Computed values

At the HSE06 level, a (010)-oriented Sc₃As₂ surface (space group Pnma) (5.8-Å-thick slab) (remark: doubtful: it includes the strain energy of another functional's geometry) shows a surface energy of 1.53 J/m².

At the r2SCAN+SOC level, a (112̄0)-oriented In₄P₂AsSb surface (space group P3m1) (8.6-Å-thick slab) (remark: doubtful: it includes the strain energy of another functional's geometry) shows a surface energy of 0.45 J/m².